Calculated properties

PBEsol run on alpha-ThSi2-type LaSi2 in I41/amd finished: lowest optical phonon at the zone centre (negative if imaginary) = 113.0 cm⁻¹
MACE-MPA-0 (machine-learned potential) run on Co2Al2Si in No. 164 (remark: without LO-TO splitting) finished: highest zone-center phonon = 344 cm-1
LDA run on Sr2AuO4 in No. 139 finished: formation energy = -2.13 eV/atom
PBEsol run on SiS2 in No. 58 (remark: doubtful) finished: mean electronic relative permittivity = 12.20, long-wavelength refractive index (mean over directions) = 3.493